First-principles data

Calculations on TaWS₃Te (P3m1) with r2SCAN+rVV10 yield a formation energy from the elements of -0.87 eV/atom. With DFT (PBE), we obtain for LiPd4CuAl2 (R-3m) (remark: doubtful: it includes the strain energy of another functional's geometry) a formation energy from the elements of -0.70 eV/atom. Calculations on GeSi₇C₈ (P3m1) with DFT (PBE) (remark: doubtful: it includes the strain energy of another functional's geometry) yield a formation energy from the elements of -0.17 eV/atom. Calculations on InCrV₂O₈ (C2/m) with DFT (PBEsol) yield a formation energy from the elements of -2.19 eV/atom. With DFT (PBEsol), we obtain for Pb₂ZrNbO₆ (R3m) a formation energy from the elements of -2.31 eV/atom. Calculations on Zr₄C₃N (R3̄m) with DFT (PBE) (remark: doubtful: it includes the strain energy of another functional's geometry) yield a formation energy from the elements of -1.15 eV/atom. With SCAN, we obtain for SnTi₃C₂Ge₂ (P3m1) (remark: doubtful: it includes the strain energy of another functional's geometry) a formation energy from the elements of 0.20 eV/atom. With PET-OMat-S (machine-learned potential), we obtain for CeIr2Ga2 (I4/mmm) a formation energy from the elements of -0.66 eV/atom.